Simulation summary

formula	symmetry	theory	refractive index n (λ → ∞)	electronic part of the relative permittivity (ε_el)	n(589 nm)	optical anisotropy Δn in the long-wavelength limit	birefringence Δn at 589 nm	Abbe value
LiMg2OsH7	P63/mmc	r2SCAN shifted to the HSE06 gap	1.99	3.95	2.03	0.091	0.102	32